1. Ag3Ni5 in No. 65: PET-OMat-S (machine-learned potential) lowest optical-branch frequency at the BZ center (negative for an imaginary mode) 73.11 cm-1
2. MgMn3SeSTe2 in Pm, on the lattice of MgCd3SeSTe2: MACE-MPA-0 (machine-learned potential) lowest optical-branch frequency at the BZ center (negative for an imaginary mode) 48.22 cm-1
3. InScGd2O in No. 123: SevenNet-l3i5 (machine-learned potential) (remark: not the ground state) lowest optical-branch frequency at the BZ center (negative for an imaginary mode) 33.20 cm-1
4. Ga2Te5 in No. 87, uniaxially strained by +2.25% along [100], zero transverse strain: GGA-PBEsol lowest optical-branch frequency at the BZ center (negative for an imaginary mode) 59.01 cm-1
5. Al5InAsSb5 in No. 156, under biaxial strain of -1.5% in the (11-20) plane: r²SCAN lowest optical-branch frequency at the BZ center (negative for an imaginary mode) 31.68 cm-1
6. β-SrGeP2O8, -1% axial strain in the [010] direction: r²SCAN lowest optical-branch frequency at the BZ center (negative for an imaginary mode) 60.96 cm-1, mean high-frequency relative permittivity 2.797, long-wavelength refractive index n_∞ averaged over polarisation directions 1.672
7. SiP in No. 166, pressure: 3 GPa: SevenNet-l3i5+D3(BJ) (machine-learned potential) lowest optical-branch frequency at the BZ center (negative for an imaginary mode) 88.08 cm-1
8. SnCdSe2 in No. 123, cell parameters taken from PbSnSe2: SevenNet-l3i5 (machine-learned potential) lowest optical-branch frequency at the BZ center (negative for an imaginary mode) -88.74 cm-1